L21 MnAu2Al, neutral Au-on-Al antisite defect, 32-atom host supercell | PBE | average outward breathing displacement of the defect's nearest neighbours: 0.109 Å | maximum change in position of a host atom: 0.109 Å
Li2PtSb in F-43m, neutral Sb vacancy, 32-atom cell | PBE | average outward breathing displacement of the defect's nearest neighbours: -0.377 Å | maximum change in position of a host atom: 0.899 Å
orthorhombic NaCuSe in Cmme, no. 67, neutral vacant Na site, +0.8% biaxial strain in the (110) plane, 24-atom supercell | PBE | average outward breathing displacement of the defect's nearest neighbours: -0.035 Å | maximum change in position of a host atom: 0.090 Å
Co2FeAl in Fm-3m, neutral Co-on-Al antisite, 32-atom cell | PBEsol | average outward breathing displacement of the defect's nearest neighbours: -0.019 Å | maximum change in position of a host atom: 0.021 Å